Relaxed structures from a DFT study of Hf on Ge's site next to interstitial H in GeO2 (P3121)

They can include metastable forms, forms that only their symmetry keeps from distorting, and reference structures, such as a clean host or a free molecule. Many lattices were held, and may come from another functional. Learned potentials proposed many of the starting structures, and made any amorphous part.

A supercell with the defect (41 Ge, 1 H, 1 Hf and 84 O atoms, net moment 1 μB), relaxed in HSE06:
127
Lattice="-2.4936 4.3191 -11.3491 12.4682 -4.3191 0 -9.9746 -8.6383 0" pbc="T T T"
Ge -1.161 -1.998 -11.298
Ge 3.843 -1.977 -11.347
Ge -6.142 -1.927 -11.338
O 3.202 -0.435 -10.864
O 8.317 -0.361 -10.869
O -9.266 -4.716 -10.84
O -4.22 -4.692 -10.837
O 0.742 -4.737 -10.823
O -6.762 -0.396 -10.808
O -1.725 -0.431 -10.816
O -3.717 -7.305 -9.986
O -6.259 -2.997 -9.969
O -3.747 1.314 -9.988
O 1.204 1.306 -10.038
O 1.218 -7.315 -9.949
O -1.318 -3.068 -9.934
O 3.723 -2.993 -9.939
Ge -5.226 -4.298 -9.467
Ge -2.727 0.014 -9.461
Ge 2.229 0.013 -9.489
Ge 7.292 0.022 -9.512
Ge -10.235 -4.312 -9.45
Ge -0.225 -4.324 -9.429
Ge 4.747 -4.292 -9.412
O 6.329 -1.359 -9.113
O -6.245 -5.608 -8.963
O -3.747 -1.298 -8.955
O -1.228 -5.645 -8.914
O 3.723 -5.593 -8.879
O 1.189 -1.259 -8.924
O -1.28 3.022 -8.931
O -1.743 -8.243 -8.09
O -9.247 -3.899 -8.074
O -4.216 -3.907 -8.101
O 0.785 -3.886 -8.081
O 5.755 -3.855 -8.064
O -1.744 0.417 -8.08
O 3.237 0.439 -8.134
Ge -6.104 -6.677 -7.595
Ge -1.119 -6.716 -7.55
Ge -3.583 -2.373 -7.595
Ge 1.416 -2.339 -7.573
Ge 6.39 -2.289 -7.637
Ge -1.124 1.954 -7.562
Ge 3.868 -6.697 -7.541
O -4.459 -6.891 -7.084
O -6.957 -2.672 -7.065
O -1.94 -2.598 -7.079
O 8.007 -2.585 -7.059
O 3.062 -2.538 -7.088
O 0.526 1.729 -7.066
O 0.518 -6.963 -7.014
O 5.517 -1.395 -6.433
O 0.528 -10.357 -6.182
O -1.965 -6.058 -6.178
O -6.951 -6.025 -6.217
O 0.55 -1.766 -6.163
O -4.434 -1.74 -6.215
O 3.011 -6.064 -6.142
Ge -8.589 -6.262 -5.695
Ge -3.62 -6.278 -5.688
Ge 6.389 -6.303 -5.721
Ge -1.107 -1.962 -5.688
Ge 8.855 -1.954 -5.677
Ge 3.974 -1.932 -5.684
Ge 1.37 -6.359 -5.63
O 3.251 -9.051 -5.153
O 5.686 -4.807 -5.236
O -4.219 -4.739 -5.157
O -1.718 -0.429 -5.151
O 3.238 -0.419 -5.151
O -1.708 -9.05 -5.134
O 0.792 -4.793 -5.078
H 2.113 -3.703 -4.77
O 1.222 -7.414 -4.257
O -8.736 -7.309 -4.313
O -3.766 -7.343 -4.318
O 2.862 -3.232 -4.338
O -1.288 -3.06 -4.341
O -6.215 -3.018 -4.319
O 8.701 -3.045 -4.326
Ge 2.246 -8.735 -3.765
Ge -2.739 -8.638 -3.792
Ge -5.212 -4.328 -3.786
Ge -0.288 -4.343 -3.755
Hf 4.498 -4.299 -3.804
Ge 9.728 -4.342 -3.797
Ge 2.241 0.006 -3.798
O 1.214 -10.052 -3.305
O -1.286 -5.659 -3.252
O 8.705 -5.653 -3.295
O -6.254 -5.617 -3.266
O 6.215 -1.305 -3.27
O 3.642 -5.877 -3.158
O 1.134 -1.209 -3.223
O -6.735 -8.226 -2.421
O -1.777 -8.235 -2.392
O 10.677 -3.951 -2.387
O -4.218 -3.925 -2.409
O 0.708 -3.883 -2.402
O 3.192 -8.446 -2.322
O 5.64 -3.781 -2.345
Ge 1.36 -11.062 -1.888
Ge -6.131 -6.687 -1.895
Ge -1.155 -6.707 -1.861
Ge -3.626 -2.372 -1.901
Ge 1.355 -2.339 -1.92
Ge 3.81 -6.913 -1.782
Ge 6.363 -2.305 -1.84
O 3.027 -2.55 -1.45
O -4.491 -6.906 -1.363
O -1.984 -2.585 -1.371
O 8.008 -2.559 -1.361
O 2.991 -11.31 -1.348
O 5.479 -7.046 -1.322
O 0.486 -6.935 -1.344
O 7.954 -6.021 -0.563
O 0.537 -10.33 -0.535
O -4.478 -10.249 -0.496
O -6.993 -6.042 -0.523
O -2.005 -6.015 -0.509
O 0.546 -1.755 -0.495
O 2.995 -6.181 -0.43
Ge 3.837 -10.602 0.001
Ge -1.099 -10.546 0.001
Ge -1.109 -1.938 -0.008
Ge 3.848 -1.915 -0.032
